Computed values

compound  symmetry  case  method  remark  result
TiPd7  I4/mmm  -1.2% biaxial strain in the (100) plane  DFT (r2SCAN)  -  density of states within about 0.2 eV of the Fermi level 0.803 states/eV per atom; energy relative to the unstrained cell 2.319 meV/atom; mean in-plane stress, positive in tension -2.086 GPa
VW2CN2  Amm2  -  LAK  doubtful: it includes the strain energy of another functional's geometry  energy of formation -0.4 eV/atom
MgAg2GeS4  I-4  -  DFT (r2SCAN)  -  volume 22 Å³/atom
Fe3GaSi2  P6/mmm  -  DFT-PBEsol  -  transverse speed of sound in a polycrystal 4.098 km/s; elastic Debye temperature 575.5 K
MgZr3N  Pmmm  -3.6% uniaxial strain along [100]  HISS  -  lowest optical phonon at the zone centre (negative if imaginary) 143.9 cm⁻¹
In4GaAsP4  R3m  -  PET-OMat-S (machine-learned potential)  -  lowest optical phonon at the zone centre (negative if imaginary) 36.41 cm⁻¹; mean lattice thermal conductivity at 300 K 19.01 W/(m K); lattice thermal conductivity across the c axis at 300 K 21.14 W/(m K); mean lattice thermal conductivity at 300 K with a single isotope of each element 19.10 W/(m K)
KCdSbCl6  P312  -3% biaxial strain in the (0001) plane  DFT (r2SCAN)  -  strain normal to the (0001) plane 5.185 %
KAuS2  P4/mbm  -  hybrid DFT (HSE06)  -  mean electron mass 0.66 m_e
LaYCN2O2  P3m1  -  DFT (r2SCAN)  without LO-TO splitting  top optical phonon 2143 cm-1
MgCdZn2Te3Se  Cm  -  PET-OMAD-S (machine-learned potential)  -  volume 29 Å³/atom
YHfIr2  P4/mmm  -  DFT-PBEsol  -  lowest optical phonon at the zone centre (negative if imaginary) 85.81 cm⁻¹; resistivity from phonons at 300 K (in the basal plane) 25.69 μΩ cm; resistivity from phonons at 300 K (along c) 16.50 μΩ cm; electron-phonon coupling constant λ 0.472; electrons' mean free path at 300 K 7.556 nm
Pd4Cu2InSn  Cmmm  -  optB88-vdW  -  density of states within about 0.4 eV of the Fermi level 0.328 states/eV per atom; energy of mixing from Pd2CuIn and Pd2CuSn in the I4/mmm structure -4.632 meV/atom
Cr2MoRu  R-3m  on the lattice of Cr2MoFe  PBEsol+DMFT  -  largest lasting moment of a d shell in the paramagnet 0.426 μB; largest instantaneous moment of a d shell 1.988 μB; mass enhancement of the quasiparticles 1.329
MgCdAs4  P222_1  2 + 2 superlattice  hybrid DFT (HSE06)  -  computed band gap 1.4 eV
La2NbVO8  I-4m2  -  DFT-PBEsol  -  volume 16 Å³/atom
half-Heusler TiIrSb  F-43m  -  AM05  -  energy of formation -0.8 eV/atom